First-principles data

1. 0.5 ML O(3-fold hollow)/Mo(110)-(2×1), surface Mo atom (bonded to O and 10 Mo, and to O of the adsorbate; 1.1 Å below the adsorbate-free surface's top heavy atom; one of 2 alike) beside intact adsorbed MoO2Cl2, coverage 0.89 × 10¹⁴ cm⁻²: r2SCAN on r2SCAN+rVV10 geometries (remark: partly dissociated, with a bond stretched by over 18%) initial-state Bader charge of Mo (no core hole) 0.58 e, final-state Bader charge of Mo, including the core-hole charge 0.14 e, peak-to-peak variation of the initial-state molybdenum 3d5/2 shift among like atoms 0.05 eV